Computed values

amorphous Ga-Zn oxide (Ga:Zn = 1:5), O atom (bonded to 4 Zn; 3.19 Å from the defect) at interstitial H (charge +1; as a hydroxyl; nearest metals Zn at 2.3 Å, Zn at 2.3 Å, Zn at 2.5 Å, Zn at 2.6 Å and Zn at 2.6 Å) by DFT (r2SCAN) (remark: not checked against measurements; a learned potential made the glass; without the cell's charged background, about 0.2 eV higher per unit of positive charge; with the core hole its sign may differ) -> initial-state O 1s core-level binding energy shift relative to the O average in the defect-free film 0.17 eV, O 1s BE shift (initial state only, same atom, defective minus pristine) -0.07 eV
amorphous In-Ga-Zn oxide (In:Ga:Zn = 3:1:1), O atom (bonded to 3 In and 1 Zn; 3.14 Å from the defect) at an O vacancy (charge +2; the missing O was bonded to 2 In and 1 Ga; nearest metals Ga at 1.8 Å, In at 2.0 Å, In at 2.5 Å, In at 3.4 Å and Zn at 3.5 Å) by DFT (r2SCAN) (remark: not checked against measurements; a learned potential made the glass; includes a lasting rearrangement of the glass; without the cell's charged background, about 0.2 eV higher per unit of positive charge; with the core hole its sign may differ) -> initial-state O 1s core-level binding energy shift relative to the O average in the defect-free film 0.07 eV, O 1s BE shift (initial state only, same atom, defective minus pristine) 0.12 eV
amorphous In-Ga-Zn-O (In:Ga:Zn = 1:1:2), O atom (neighbours Zn at 1.83 Å (which has 3 O), Ga at 1.86 Å (4 O), Ga at 1.91 Å (4 O); 3.4 Å from the defect) at an O vacancy (charge +2; the missing O was bonded to 2 In and 2 Zn; nearest metals Zn at 1.8 Å, In at 2.3 Å, In at 2.3 Å, Zn at 2.8 Å and Ga at 3.3 Å) by DFT (r2SCAN) (remark: not checked against measurements; a learned potential made the glass; without the cell's charged background, about 0.2 eV higher per unit of positive charge; with the core hole its sign may differ) -> initial-state O 1s core-level binding energy shift relative to the O average in the defect-free film 0.39 eV, O 1s BE shift (initial state only, same atom, defective minus pristine) 1.05 eV
amorphous In-Ga-Zn-O (In:Ga:Zn = 4:2:3), O atom (bonded to 1 In, 2 Ga and 1 Zn; 2.79 Å from the defect) at an O vacancy holding one H (charge -1; as H on metal; the missing O was bonded to 1 In, 1 Ga and 2 Zn; nearest metals Zn at 1.6 Å, Ga at 1.7 Å, Zn at 2.0 Å, In at 2.6 Å and Zn at 3.2 Å) by DFT (r2SCAN) (remark: not checked against measurements; a learned potential made the glass; it may ionize in a larger cell; metals trap two of the electrons, and in HSE06 such forms are almost never as stable as charge +1; without the cell's charged background, about 0.2 eV higher per unit of positive charge; with the core hole its sign may differ) -> initial-state O 1s core-level binding energy shift relative to the O average in the defect-free film 0.73 eV, O 1s BE shift (initial state only, same atom, defective minus pristine) -0.24 eV